We ran r2SCAN+rVV10 on Hg2CrO4 in P2/c and found that its total magnetic moment per atom is 0.00 μB per atom.
When SbO(AsO4) in C2/c is calculated with r2SCAN+rVV10, the total magnetic moment per atom is 0.00 μB per atom.
When Eu2Pd4As3 in I-4m2 is calculated with r²SCAN (remark: the magnetic order is undecided), the total magnetic moment per atom is 1.50 μB per atom.
When CsHf3Sb2 in P4/mmm is calculated with r2SCAN+rVV10, the total magnetic moment per atom is 0.00 μB per atom.
We ran r²SCAN on ThPtAu2 in Pmmn and found that its total magnetic moment per atom is 0.00 μB per atom.
We ran r2SCAN+rVV10 on Be6Te4I3Br in I-42d and found that its total magnetic moment per atom is 0.00 μB per atom.
When Tb2W2Si2C in I4/mmm is calculated with r²SCAN (remark: 4f moments left out), the total magnetic moment per atom is 0.07 μB per atom.
When Cd3O2Cl2 in P21/c is calculated with r²SCAN, the total magnetic moment per atom is 0.00 μB per atom.
When Cu3Sb4S8 in Pm is calculated with GGA-PBE, the total magnetic moment per atom is 0.00 μB per atom.
We ran r2SCAN+rVV10 on Li2BaTiS4 in I-42m and found that its total magnetic moment per atom is 0.00 μB per atom.
When C15 ZrV2 in Fd-3m is calculated with r²SCAN (remark: the magnetic order is undecided), the total magnetic moment per atom is 0.00 μB per atom.
We ran rev-vdW-DF2 on YOI in R-3m and found that its total magnetic moment per atom is 0.00 μB per atom.